With optB88-vdW, we obtain for InLiCs₂F₆ in P-3m1, No. 164 an E_form of -3.04 eV per atom. With DFT-PBEsol, we obtain for Ga₂Fe₂RhCo₃ in Fmmm, No. 69 an E_form of -0.21 eV per atom. With MACE-MPA-0 (machine-learned potential), we obtain for Ir₂ZrSc in Cmmm, No. 65 (remark: doubtful: it relaxed to a cell whose proportions differ from the given one's by over 8%) an E_form of -0.91 eV per atom. With optPBE-vdW, we obtain for Sn₅STe₄ in C2/m, No. 12 (remark: doubtful: it includes the strain energy of another functional's geometry) an E_form of -0.34 eV per atom. With DFT (r2SCAN), we obtain for MoSiSb in P4/nmm, No. 129 an E_form of -0.11 eV per atom. With hybrid DFT (HSE06), we obtain for NiPtLaSi in R3m, No. 160 an E_form of -0.94 eV per atom. With RPA@r2SCAN, we obtain for IrRuGeSi in P4mm, No. 99 an E_form of -0.26 eV per atom. Calculations on Al3BP4 in Amm2 with DFT (r2SCAN) yield an E_form of -0.48 eV per atom.